Calculated properties

Formula & Space group & Method & Result \\
\hline
Cs2AgCl4 & I4/mmm & r²SCAN+rVV10 & minimum ħω_p over polarizations 0.24 eV; solar absorptivity of a planar surface 72 %; plasmonic quality factor −ε_1/ε_2 at 633 nm 0.00; reflectance at 633 nm 4 %; difference in %R between polarizations (λ = 633 nm) 1 points \\
Cs2NaAl3F12 & R-3m & r²SCAN+rVV10 & density ρ 3.89 g/cm^3; E_compound − E_competing phases -28 meV/atom; cohesive energy 5.07 eV atom⁻¹ \\